Calculated properties

ordered Ba0.5Ca0.5Se (space group R-3m) by r2SCAN+rVV10 shifted to the HSE06 gap => long-wavelength refractive index 2.23, ε∞ 4.99, index of refraction n for 589 nm light 2.36, birefringence Δn at long wavelengths 0.015, birefringence at 589 nm 0.024, V-number 13
Rb3Mg2NpS6 (space group C2/m) by r2SCAN+rVV10 shifted to the HSE06 gap => long-wavelength refractive index 2.23, ε∞ 4.96, index of refraction n for 589 nm light 2.44, birefringence Δn at long wavelengths 0.135, birefringence at 589 nm 0.255, threshold energy for direct absorption of 1 per micrometer 2.23 eV
KGdMgSe3 (space group Cmcm) by r2SCAN+rVV10 shifted to the HSE06 gap => long-wavelength refractive index 2.22, ε∞ 4.92, index of refraction n for 589 nm light 2.34, birefringence Δn at long wavelengths 0.112, birefringence at 589 nm 0.147, V-number 13
Li2Cr2TiS6 (space group C2/m) by r2SCAN shifted to the HSE06 gap => long-wavelength refractive index 2.96, ε∞ 8.75, index of refraction n for 589 nm light 3.92, birefringence Δn at long wavelengths 0.539, birefringence at 589 nm 1.660, threshold energy for direct absorption of 1 per micrometer 1.85 eV
ZnRhF7 (space group Imma) by r2SCAN shifted to the HSE06 gap => long-wavelength refractive index 1.80, ε∞ 3.25, index of refraction n for 589 nm light 2.00, birefringence Δn at long wavelengths 0.118, birefringence at 589 nm 0.134, threshold energy for direct absorption of 1 per micrometer 2.23 eV
Sc2S3 (space group R-3m) by r2SCAN+rVV10 shifted to the HSE06 gap => long-wavelength refractive index 2.51, ε∞ 6.28, index of refraction n for 589 nm light 2.70, birefringence Δn at long wavelengths 0.217, birefringence at 589 nm 0.269, V-number 9.6
Rb4CePm3S8 (space group R-3m) by r2SCAN+rVV10 shifted to the HSE06 gap => long-wavelength refractive index 2.00, ε∞ 4.00, index of refraction n for 589 nm light 2.05, birefringence Δn at long wavelengths 0.083, birefringence at 589 nm 0.095, V-number 26
Na3Al(PO4)2 (space group C2/m) by r2SCAN shifted to the HSE06 gap => long-wavelength refractive index 1.58, ε∞ 2.49, index of refraction n for 589 nm light 1.59, birefringence Δn at long wavelengths 0.007, birefringence at 589 nm 0.007, V-number 86
K2NaNbO4 (space group I-4) by r2SCAN shifted to the HSE06 gap => long-wavelength refractive index 1.69, ε∞ 2.84, index of refraction n for 589 nm light 1.71, birefringence Δn at long wavelengths 0.018, birefringence at 589 nm 0.019, V-number 40
Fe5P6TeO24 (space group P1) by r2SCAN+U shifted to the HSE06 gap => long-wavelength refractive index 1.95, ε∞ 3.81, index of refraction n for 589 nm light 2.15, birefringence Δn at long wavelengths 0.090, birefringence at 589 nm 0.198, threshold energy for direct absorption of 1 per micrometer 0.99 eV
BaCaMgCl6 (space group P-31c) by r2SCAN+rVV10 shifted to the HSE06 gap => long-wavelength refractive index 1.66, ε∞ 2.76, index of refraction n for 589 nm light 1.68, birefringence Δn at long wavelengths 0.009, birefringence at 589 nm 0.010, V-number 47
SnBrCl (space group Pnma) by r2SCAN+rVV10 shifted to the HSE06 gap => long-wavelength refractive index 2.31, ε∞ 5.33, index of refraction n for 589 nm light 2.44, birefringence Δn at long wavelengths 0.147, birefringence at 589 nm 0.176, V-number 13